Simulation summary

| Compound | System | Theory | Remark | ¹⁷O quadrupole coupling constant (C_Q) [MHz] |
|---|---|---|---|---|
| amorphous In2O3 | O atom (bonded to 4 In at 2.10 to 2.53 Å), quenched structure 6, no defects | LAK on r2SCAN geometries | such values missed their lab check; a learned potential made the glass | 1.25 |
| amorphous InZnO_x (In/Zn = 1/1) | O atom (bonded to 3 In and 1 Zn; 3.87 Å from the defect) at an O vacancy (charge 0; the missing O was bonded to 1 In and 2 Zn; nearest metals Zn at 1.4 Å, Zn at 1.7 Å, In at 1.9 Å, Zn at 3.4 Å and Zn at 3.5 Å) | LAK on r2SCAN geometries | such values missed their lab check; a learned potential made the glass | -2.58 |
| amorphous In-Ga-Zn-O (In:Ga:Zn = 10:1:1) | O atom (bonded to 3 In and 1 Ga at 1.85 to 2.38 Å), quenched structure 5, no defects | LAK on r2SCAN geometries | such values missed their lab check; a learned potential made the glass | -3.55 |
| amorphous In-Ga oxide (In:Ga = 1:2) | O atom (bonded to 1 In and 2 Ga at 1.86 to 2.20 Å), defect-free, quenched sample 5 | r2SCAN with semicore states | such values missed their lab check; a learned potential made the glass | 4.07 |